Computed values

r2SCAN+rVV10 gives Cd3ZnS2Se2 in No. 8 a formation energy of -0.8 eV per atom.
DFT (PBE) gives RbV2O5 in Pmmn (remark: doubtful: it includes the strain energy of another functional's geometry) a formation energy of -2.4 eV per atom.
DFT (r2SCAN) predicts that IrCu3Al8 in No. 5 (remark: doubtful: it includes the strain energy of another functional's geometry) has a formation energy of -0.3 eV per atom.
PET-OMAD-S+D3(BJ) (machine-learned potential) predicts that YSc2In2N5 in No. 160 has a formation energy of -1.2 eV per atom.